First-principles data

r2SCAN+rVV10 predicts that CsSb4O6I (P6/mmm) has a formation energy of -1.47 eV per atom.